According to r2SCAN+rVV10, Pca2₁ ZrO2 with 9.38% Cd on cation sites, compensated by vacancies on 4.69% of O sites (no applied stress, one SQS realization with cell contents Zr29Cd3O61) (remark: the polar phase is strongly distorted) has an average Born effective charge of Cd of 2.54 e, an average Born effective charge of Zr of 5.32 e and an average Born effective charge of O of -2.66 e.